Within PBEsol, SrBaHf2O6 (P4/mmm) is found to have a mean atomic volume of 14.1 Å³/atom.

Within PBE, Co2FeNi (P4/mmm) is found to have a calculated energy gap of 0.00 eV.